Calculated properties

With DFT (r2SCAN), we obtain for tetragonal Sc5Mg3 (space group P4/mmm, no. 123) a plasma frequency of 2.93 eV, a rms Fermi velocity of 3.69 ×10⁵ m/s, a resistivity times mean free path of 23.0 ×10⁻¹⁶ Ω m², a lowest plasma frequency of 0.56 eV, a highest plasma frequency of 3.56 eV and a resistivity times mean free path along best axis of 15.7 ×10⁻¹⁶ Ω m².

Calculations on tetragonal RhAl8 (space group I4/mmm, no. 139) with DFT (r2SCAN) yield a plasma frequency of 7.24 eV, a rms Fermi velocity of 7.85 ×10⁵ m/s, a resistivity times mean free path of 8.16 ×10⁻¹⁶ Ω m², a lowest plasma frequency of 6.60 eV, a highest plasma frequency of 8.37 eV and a resistivity times mean free path along best axis of 6.39 ×10⁻¹⁶ Ω m².

With DFT (r2SCAN), we obtain for monoclinic Sc8Ni2In (space group C2/m, no. 12) a plasma frequency of 1.81 eV, a rms Fermi velocity of 1.89 ×10⁵ m/s, a resistivity times mean free path of 31.2 ×10⁻¹⁶ Ω m², a lowest plasma frequency of 0.88 eV, a highest plasma frequency of 2.76 eV and a resistivity times mean free path along best axis of 14.6 ×10⁻¹⁶ Ω m².

Calculations on monoclinic SnV2O6 (space group C2/m, no. 12) with DFT (r2SCAN) yield a plasma frequency of 1.68 eV, a rms Fermi velocity of 2.69 ×10⁵ m/s, a resistivity times mean free path of 51.5 ×10⁻¹⁶ Ω m², a lowest plasma frequency of 0.56 eV, a highest plasma frequency of 2.76 eV and a resistivity times mean free path along best axis of 19.8 ×10⁻¹⁶ Ω m².